Computed values

With GGA-PBEsol, we obtain for the 180-degree domain wall lying in (100) in ferroelectric Pca21 HfO2 (wall preserving the tetragonal pattern and polar-layer alignment, Δa/a = -1.5% and Δb/b = 0% at right angles to the polar axis) (remark: not checked against measurements) a wall energy of 236 mJ/m², a barrier for the whole wall to move one step (with oxygen staying in its cation tetrahedron) of 103.1 mJ/m² and a change in polarization across the wall (with oxygen staying in its cation tetrahedron) of 113.1 μC/cm².